Calculated properties

Formula & Space group & Case & Method & Result \\
\hline
LaBN2 & P-1, no. 2 & (001) surface plane, terminated by LaN over N & r2SCAN & La surface-atom displacement along the outward normal, referenced to the slab center -0.11 Å; N surface-atom displacement along the outward normal, referenced to the slab center -0.47 Å \\
Rb3H6TeO6Cl3 & R-3c, no. 167 & (11-20) surface plane, terminated by Cl over 2 Rb & r2SCAN & Cl surface-atom displacement along the outward normal, referenced to the slab center -0.04 Å \\
diindium pentatelluride(I) & - & (010) surface plane, terminated by Te over Te and Te & r²SCAN+rVV10 & Te surface-atom displacement along the outward normal, referenced to the slab center -0.69 Å \\
CoSc7Cl12 & R-3, no. 148 & (31-42) surface plane, terminated by Sc over CoSc5Cl12 & r2SCAN & Sc surface-atom displacement along the outward normal, referenced to the slab center -0.36 Å \\
antiperovskite SrPt3P & - & (201) surface plane, terminated by P over Pt & r2SCAN & P surface-atom displacement along the outward normal, referenced to the slab center -0.14 Å \\
ScIn(PO4)2 & I-4m2, no. 119 & (100) surface plane, terminated by 2 O over ScInP2O4 & r2SCAN & O surface-atom displacement along the outward normal, referenced to the slab center -0.01 Å \\
epsilon-Cu3Sb & Pmmn & (001) surface, ending in Sb over Cu & r2SCAN & Sb surface-atom displacement along the outward normal, referenced to the slab center 0.01 Å \\
Rb4B9S9 & P-1, no. 2 & (010) surface plane, terminated by Rb3S over S & r2SCAN & S surface-atom displacement along the outward normal, referenced to the slab center -0.14 Å \\
AgMg2AlTe4 & I-42m, no. 121 & (001) surface plane, terminated by half a plane of Mg over 2 Te & r²SCAN+rVV10 & Mg surface-atom displacement along the outward normal, referenced to the slab center -2.42 Å \\
K2Cu3(SeO3)4 & P-1, no. 2 & (010) surface plane, terminated by K over O & r2SCAN & K surface-atom displacement along the outward normal, referenced to the slab center -0.11 Å \\
La3Pd4Ge4 & Immm, no. 71 & (114) surface plane, terminated by Ge over Ge and LaPd & r2SCAN & Ge surface-atom displacement along the outward normal, referenced to the slab center -0.17 Å \\
As2S3O12 & P21/c, no. 14 & (001) surface plane, terminated by O over 2 O & r²SCAN+rVV10 & O surface-atom displacement along the outward normal, referenced to the slab center -0.04 Å \\
YMnGe & Pnma, no. 62 & (001) surface plane, terminated by half a plane of Mn over half a plane of Mn and Ge & r2SCAN & Mn surface-atom displacement along the outward normal, referenced to the slab center -0.25 Å \\
BaBi2F8 & C2/m & (001) surface, ending in half a plane of BaF2 over F & r2SCAN & F surface-atom displacement along the outward normal, referenced to the slab center -0.11 Å; Ba surface-atom displacement along the outward normal, referenced to the slab center -0.42 Å \\
protactinium(V) chloride & C2/c, no. 15 & (110) surface plane, terminated by Cl over Cl and Cl & r²SCAN+rVV10 & Cl surface-atom displacement along the outward normal, referenced to the slab center 0.02 Å \\
Zr8N7 & C2/m, no. 12 & (110) surface plane, terminated by half a plane of N over 2 Zr & r2SCAN & N surface-atom displacement along the outward normal, referenced to the slab center -0.22 Å \\
BaPr2NiO5 & Immm, no. 71 & (011) surface plane, terminated by half a plane of Ba over O & r²SCAN+U & Ba surface-atom displacement along the outward normal, referenced to the slab center -0.37 Å \\
hexagonal yttrium oxide sulfide & P-3m1, no. 164 & (10-10) surface plane, terminated by half a plane of S over YO & r2SCAN & S surface-atom displacement along the outward normal, referenced to the slab center 0.06 Å \\
YbAl2Ge2 & P-3m1, no. 164 & (0001) surface plane, terminated by Al over Ge & r2SCAN & Al surface-atom displacement along the outward normal, referenced to the slab center -0.18 Å \\
βII-lithium iron orthosilicate & - & (110) surface plane, terminated by Fe over O & r²SCAN+U & Fe surface-atom displacement along the outward normal, referenced to the slab center -0.33 Å \\
Ag2CrTe4 & Imma & (011) surface, ending in half a plane of Ag over Ag and 2 Te & r²SCAN+rVV10 & Ag surface-atom displacement along the outward normal, referenced to the slab center -0.54 Å \\
tetrapotassium cadmium hexachloride & R-3c, no. 167 & (11-20) surface plane, terminated by 2 K over 2 Cl & r²SCAN+rVV10 & K surface-atom displacement along the outward normal, referenced to the slab center -0.27 Å \\
RbAgUS3 & Cmcm, no. 63 & (010) surface plane, terminated by Rb over 2 S & r²SCAN+rVV10 & Rb surface-atom displacement along the outward normal, referenced to the slab center -0.33 Å \\
ZnCoP2O7 & P21/c, no. 14 & (010) surface plane, terminated by Zn over Co & r²SCAN+U & Zn surface-atom displacement along the outward normal, referenced to the slab center -0.43 Å \\